First-principles data

| Formula | Space group | Functional | Result |
|---|---|---|---|
| LiBe2AlTe4 | I-42m | r2SCAN+rVV10 | first-neighbor distance r(Be–Te) 2.48 Å; first-neighbor distance r(Al–Te) 2.62 Å; first-neighbor distance r(Li–Te) 2.64 Å |
| barium strontium telluride Ba₄SrTe₅ | R3̄m, #166 | r2SCAN+rVV10 shifted to the HSE06 gap | refractive index n (λ → ∞) 2.33; electronic contribution to the dielectric constant 5.41; index of refraction at 589 nm 2.53; long-wavelength Δn 0.003; optical birefringence at 589 nm 0.004; direct-transition absorption onset at α = 1 × 10⁴ cm⁻¹ 2.77 eV |
| CsCuHfTeSe₂ | P2₁/m, #11 | r2SCAN+rVV10 | electric field gradient Vzz at Cs -9.13 ×10²¹ V/m²; Cs quadrupolar asymmetry parameter ηQ 0.22; size of the Cs NMR quadrupolar coupling CQ 0.758 MHz; highest NQR transition frequency for Cs 0.161 MHz; electric field gradient Vzz at Cu 2.21 ×10²¹ V/m²; Cu quadrupolar asymmetry parameter ηQ 0.20 |
| silver gold indium oxide Ag₃AuIn₃O₈ | P1̄, #2 | HSE06 | largest magnitude of the magnetisation integrated over one Au-centred atomic sphere 0.32 μB; largest magnitude of the magnetisation integrated over one O-centred atomic sphere 0.24 μB |
| K₃ErSb₂O₆ | P3̄m1, #164 | r2SCAN | atomic volume 18.5 Å3/atom |
| monoclinic lithium iron(III) phosphate | - | r2SCAN+U | energy separation to the next valence band of the same spin 0.00 eV |
| Er₃Si₃O₁₀F | P2₁/c, #14 | r2SCAN | number of 2p electrons per fluorine atom in filled states 5.5; mean energy of the filled fluorine 2p states measured from the valence band edge -3.77 eV |
| NiRuIr₂ intermetallic | P4/mmm, #123 | r2SCAN | formation energy per atom 0.00 eV per atom |